Computed values

r2SCAN + T-matrix and Boltzmann transport gives arsenic incorporated on the gallium sublattice in zinc-blende gallium(III) phosphide (uncharged defects at 1E20/cm3, 300 K, relaxation-time approx.) (remark: this method missed its lab check) a ν at 50% cumulative κL of 1.5 THz and a cutoff phonon mean free path for 50% accumulation of κ_lat of 140 nm. r2SCAN on r2SCAN+rVV10 geometries predicts that a Zn atom (in C2H5Zn; bonded to C, and to 3 Ir of the surface) of reacted ZnEt2 (split into C2H5Zn (on Ir) and C2H5 (on Ir)) on bare Ir(111) (coverage 0.98 per nm²) (remark: other products may be lower) has an atoms-in-molecules (AIM) charge on Zn in the ground state of 0.62 e, a Bader charge of Zn with the core hole (hole charge included) of 1.00 e and a screening electrons gained by the adsorbate with the core hole (Bader count, which overstates charge transfer) of 0.67. ωB97M-V//ωB97X-D3(BJ) predicts that gas-phase fragmentation of the Ca(OH)2⁻ anion to Ca(OH)⁻ and neutral OH (remark: not checked against measurements) has a 0 K dissociation energy of 4.06 eV. ωB97M-V//ωB97X-D3(BJ) gives the gas-phase electron-impact dissociative ionization GeBr2I + e⁻ → I⁺ + GeBr2 + 2e⁻ (remark: not checked against measurements) an Eth (thermochemical, 0 K) of 11.09 eV. HSE06 on r2SCAN+rVV10 geometries predicts that polar orthorhombic (Pca21) ZrO2 with In on 6.25% of the cation sites and compensating vacancies on 1.56% of the O sites (stress-free, one quasi-random Zr30In2O63 cell, uniform polarization reversal with oxygen crossing the cation planes, through Pbcm) (remark: not checked against measurements) has a ferroelectric switching barrier of 174.3 meV per formula unit. ωB97X-D3(BJ) gives the product complex of the gas-phase ligand exchange ReF6 + Al(CH3)3 → Re(CH3)F5 + Al(CH3)2F (doublet) a S − S(separated reactants) at 298 K and 1 bar of -184.9 J/(mol K), a d(F–Al) of the additional bond between the reactants of 1.85 angstrom, a F-Al MBO (additional reactant–reactant bond) of 0.54, a Hirshfeld partial charge summed over the first reactant's atoms of -0.17 e and a net unpaired spin population on the atoms from the first reactant of 1.00. PBEsol on r2SCAN geometries predicts that Mg solute atom at an Cd lattice site near the I2 SF on (0001) of cadmium sulphide in P63mc, #186 (defect charge of 0) (remark: not checked against measurements) has a segregation energy at the site closest to the fault plane (negative = bound) of 0.008 eV and an E_seg at the most stable site near the fault, negative for binding of 0.002 eV. HSE06 gives Os on Al's site in α-Al2O3 in R-3c (net spin 1 μB at charge -2 and 0 μB at charge -3) (remark: one charge is never the lowest (negative U); the carrier changes its orbital on the way; one vibration describes it poorly; such barriers missed their lab check, and real ones can be far lower) a ΔEb for electron capture, q = -2 (classical, from potential energy curves along the configuration coordinate) of 0.83 eV. r2SCAN-D4/SMD//B3LYP-D4 predicts that Si-O cleavage by aqueous HO2⁻ (O-O bond preserved) in a SiF3-OSiH3 cluster representing SiO2 (extra explicit waters: 3, etchant: 1 M, mechanism: associative) (remark: this method missed its lab check) has a ΔG‡ of TS4 measured from the separated reactants at 25 °C (step with 3 H transfers) of -22.9 kJ mol⁻¹, a relative Gibbs energy of intermediate 4 (adduct, 25 °C, separated reactants taken as zero) of -26.5 kJ mol⁻¹ and a free energy of the product complex with respect to the isolated reactants at 25 °C of -46.7 kJ mol⁻¹. HSE06 gives substitutional zinc in diamond cubic silicon in Fd-3m, #227 (charge -1, spin 1/2, about Cs symmetry, nucleus: Si with 4 Si at 2.35 to 2.36 Å, 5.98 Å from the atom with the most spin) (remark: the isotropic part lacks core polarization) a ²⁹Si isotropic hyperfine coupling constant of -9.39 MHz and an anisotropic ²⁹Si hyperfine constant b (A∥ = a + 2b) of -3.45 MHz. HSE06 (relaxed in HSE06) + transition-state theory with r2SCAN prefactors gives oxygen vacancy in amorphous Ga–Zn–O (Ga:Zn = 1:2) (remark: a learned potential made the glass; not checked against measurements) a sample-to-sample spread (σ) of the diffusion activation energy Ea, q = +2, over 100–400 °C of 0.31 eV. CCSD(T)//ωB97X-D3(BJ) gives gaseous TeMe(vinyl) (name: methyl(vinyl)tellurium) (remark: not checked against measurements; the ion is at best metastable) an EA_ad (anion is a loosely bound fragment complex) of -0.16 eV and a VDE of the anion (dissociated into weakly bound fragments) of 2.03 eV. PBEsol on HSE06 geometries gives the model's 40 As atoms bonded to two Ga and two In in the In0.5Ga0.5As in a stack of pseudomorphic In0.5Ga0.5As on InP(001) (remark: atoms' shifts narrowly missed their lab check; one small model of the interface; the alloy is an ordered stand-in) a mean initial-state ΔBE(As 3d) relative to the In0.5Ga0.5As interior average of 0.00 eV, a lowest initial-state As 3d BE shift with respect to the average line position in the In0.5Ga0.5As interior of 0.00 eV and a max. initial-state As 3d CLS (vs. In0.5Ga0.5As-interior average) of 0.00 eV. PBEsol (partly with r2SCAN force constants) + T-matrix and Boltzmann transport predicts that Nb on Ga's site in ZnInGaO4 in R3m (ordered model, charge +2, no free-carrier scattering, averaged over directions) (remark: the same calculation in r2SCAN missed its lab check on dopants that give free carriers; the defect's scattering is probably a little low; the real, disordered material conducts heat much less well) has a defect density required to reduce the lattice thermal conductivity by 10% at room temperature of 9.3e+19 cm^-3. HSE06 gives H_i near the SiO2/4H-SiC interface, polar (0001) and (000-1) faces (0.3 Å into the amorphous SiO2 from interface 2, the C face, (000-1), of 4H-SiC against SiO2, bonded to 1 C + 1 Si at charge +1, bonded to 1 Si at charge -1) (remark: one site in one model; not converged with the cell's size; its depth differs with its charge; this method missed its lab check) an effective electron correlation energy, U_eff, of the defect in charge state 0 of 0.37 eV. transition-state theory on r2SCAN+rVV10 (no better than guessing on published processes) gives the initial uptake of bis(2,4-dimethylpentadienyl)ruthenium after the inhibitor aniline (100 Pa; a full layer wherever it stays) on bare Ru(0001) versus methylated amorphous SiO2 (a model of SiOCH), with 2.8 Si-CH3 and 1.4 OH per nm² (precursor at 10 Pa) (remark: this method missed its lab check on sticking probabilities; first steps on ideal surfaces, not a film's selectivity; one patch of a glass that a learned potential made; the slab may have a lower form; this approach missed its lab check on selectivity; uptake on Ru(0001) may be too high; uptake on SiOCH is rough) a log10 of the relative uptake rate on Ru(0001) versus SiOCH at 150 °C of 7.3, a log10 of the relative uptake rate on Ru(0001) versus SiOCH at 250 °C of 5.4 and a log10 of the relative uptake rate on Ru(0001) versus SiOCH at 350 °C of 4.2. rev-vdW-DF2//r2SCAN+rVV10 predicts that the reaction O(surface) + 2 HBr(g) → 2 Br(surface) + H2O(g) on (111) surface of cubic bixbyite In2O3, initially clean, after substitution of 2 Br for each of 1.7 O atoms per nm² (1.78 nm² supercell) (remark: not checked against measurements) has a mean energy of reaction for building up this coverage from zero of -2.99 eV and a mean differential reaction energy over the coverage step from 0.6 per nm² to this coverage of -2.88 eV. r2SCAN predicts that an In atom (bonded to 6 O; 3.25 Å from the defect) at an O vacancy holding two H (charge +2; as one H on metal and a hydroxyl; the missing O was bonded to 2 In and 2 Ga; nearest metals Ga at 2.0 Å, In at 2.2 Å, Ga at 2.2 Å, In at 2.7 Å and Ga at 3.4 Å) in a-InGaO (In:Ga = 3:1) (remark: not checked against measurements; a learned potential made the glass; without the cell's charged background, about 0.2 eV higher per unit of positive charge; with the core hole its sign may differ) has an In 1s binding energy shift in the initial-state approximation, relative to the In mean in the pristine film of -0.57 eV and an initial-state indium 1s core-electron binding energy minus that of the same atom without the defect of 0.02 eV. r2SCAN+rVV10//rev-vdW-DF2 gives the surface step CH3C(O)2CHC(CH3)O* + O* → CH3C(O)2CHC(CH2)O* + OH* on the (110) face of molybdenum (remark: the same calculation in rev-vdW-DF2 missed its lab check; the barrier may be too low, as DFT didn't follow the whole path) an energy barrier measured from the isolated adsorbed reactants of 1.31 eV. r2SCAN+rVV10 predicts that a surface N atom (bonded to 4 Al; 0.1 Å below the adsorbate-free surface's top heavy atom) beside the adsorbed product of the step MoO2Cl2 → MoO2Cl* + Cl* on clean AlN(10-10) surface (surface coverage 1.08 nm⁻²) (remark: the product may have lower forms) has a shortest N–Al bond of 1.87 angstrom and a longest N–Al bond length of 1.93 angstrom. r2SCAN gives a Ga atom (bonded to 4 O; 3.88 Å from the defect) at an O vacancy (charge 0; the missing O was bonded to 3 In; nearest metals In at 1.8 Å, In at 1.8 Å, In at 2.1 Å, Ga at 3.6 Å and Zn at 3.7 Å) in a-In–Ga–Zn–O with cation ratio In:Ga:Zn = 3:1:2 (remark: such values missed their lab check; a learned potential made the glass) a ⁷¹Ga quadrupolar coupling constant C_Q of -17.0 MHz and an EFG asymmetry parameter η of 0.09. r2SCAN with HSE06 band edges predicts that chromium incorporated on the zirconium sublattice in zirconium dioxide in P42/nmc, #137 (remark: such peaks were too low in GaN; this method missed its lab check on levels) has a luminescence band maximum for radiative capture of an electron by the defect with charge 0 of 1.23 eV. HSE06 + Boltzmann transport with a constant mean free path predicts that BaAg2Sn2 in I4/mmm, #139 (relaxed using the r2SCAN functional) (remark: the same calculation in r2SCAN missed its lab check) has an ordinary low-field Hall coefficient RH for B ∥ a at 295 K (negative for electrons) of 0.884 ×10⁻¹⁰ m³/C, a low-field ordinary Hall coefficient RH at 295 K for B ∥ c of -0.441 ×10⁻¹⁰ m³/C and an ordinary Hall coefficient R0 in the weak-field limit at 295 K, averaged over directions (negative for electron-like carriers) of 0.442 ×10⁻¹⁰ m³/C. HSE06 on r2SCAN geometries gives an O atom (bonded to 2 In and 2 Zn; 3.42 Å from the defect) at an O vacancy holding one H (charge +1; as H on metal; the missing O was bonded to 2 In and 2 Zn; nearest metals In at 1.9 Å, Zn at 1.9 Å, In at 2.4 Å, Zn at 2.4 Å and Zn at 3.7 Å) in a-In–Ga–Zn–O with cation ratio In:Ga:Zn = 2:1:3 (remark: such values missed their lab check; a learned potential made the glass) a ¹⁷O quadrupolar coupling constant C_Q of -1.37 MHz.